First-principles data

crystal; case; method; remark; result
bare Si(100) slab with p(2×2) dimer buckling; Si atom (bonded to O and 3 C) of intact adsorbed SiMe3(OMe), areal coverage of 0.85 per square nanometer; r2SCAN ΔSCF on r2SCAN+rVV10 geometries; "its lab check passed, but had no case like this; at best metastable, as a reacted form is lower"; "Si 2p3/2 XPS peak position on a binding-energy scale zeroed at the adsorbate-free surface's vacuum level and calibrated with one measured line 107.08 eV; Si 2p3/2 binding energy shift relative to the substrate peak 2.84 eV; Si 2p3/2 CLS in the initial-state approximation, relative to the substrate peak 1.08 eV; final-state contribution to the Si 2p3/2 core-level shift relative to the substrate peak 1.76 eV"
dried amorphous SiO2, with strained, exposed Si and 1.4 free OH per nm²; "surface Si atom (bonded to 3 O, and to 2 O of the adsorbate; 1.4 Å below the adsorbate-free surface's top heavy atom) beside reacted acetylacetone (enol) (split into C5H7O2 (on Si) and H (on O)), coverage 0.69 per nm²"; HSE06 ΔSCF on r2SCAN+rVV10 geometries; "its lab check passed, but had no case like this; one small patch, and a learned potential made the glass; the surface is metastable, as it has a lower form; other products may be lower"; "Si 2p3/2 XPS peak position on a binding-energy scale zeroed at the adsorbate-free surface's vacuum level and calibrated with one measured line 109.41 eV; Si 2p3/2 binding energy shift relative to the substrate peak 0.56 eV"